Ba3TlN (C2/m); DFT-r2SCAN; formation energy: -0.59 eV atom⁻¹
Ta$_3$Si$_4$ (I4/mmm, #139); DFT-r2SCAN; formation energy: -0.34 eV atom⁻¹
Bi$_3$SbSe$_6$ (P2$_1$/m, #11); r²SCAN+D4; formation energy: -0.38 eV atom⁻¹
Cs$_8$Hg$_7$RhH$_8$F$_{48}$ (Cm, #8); DFT-r2SCAN; formation energy: -1.76 eV atom⁻¹
AgIn$_2$PSe$_2$ (I-4m2, #119); r²SCAN+rVV10; formation energy: -0.44 eV atom⁻¹
TiV5C6 (C2/m); DFT-r2SCAN; formation energy: -0.61 eV atom⁻¹
AgMg$_{31}$O$_{32}$ (P4/mmm, #123); r²SCAN0; formation energy: -2.90 eV atom⁻¹
ordered Cd$_{0.5}$Zn$_{0.5}$Sb (P2$_1$2$_1$2$_1$, #19); DFT-r2SCAN; formation energy: -0.07 eV atom⁻¹
MnPdTe4 (C2/m); DFT-r2SCAN; formation energy: -0.34 eV atom⁻¹
La$_2$MnSb$_4$ (P-4m2, #115); DFT-r2SCAN; formation energy: -0.92 eV atom⁻¹
tetragonal Hg24Zn7ReSe32 (I-42m); r²SCAN+rVV10; formation energy: -0.32 eV atom⁻¹
OsIr7Be4Ga4 (I4mm), no spin; DFT-r2SCAN; formation energy: -0.45 eV atom⁻¹
MgVO$_2$ (I4$_1$/amd, #141); r²SCAN+U; formation energy: -2.58 eV atom⁻¹
PrYAl$_6$ (P-6m2, #187); DFT-r2SCAN; formation energy: -0.47 eV atom⁻¹
PtAs (P-3m1, #164); DFT-PBEsol; formation energy: -0.34 eV atom⁻¹
ZrWSi (Pnma); DFT-PBEsol; formation energy: -0.70 eV atom⁻¹